rhombohedral InAl₄N₂P₃ (11-20) in R3m, No. 160, 3.6 Å slab | DFT (r2SCAN) | electron affinity: 3.51 eV